vdW-DF3-opt1 gives trigonal LiNbO3 an E − E(P4mm) of -97.30 meV atom⁻¹.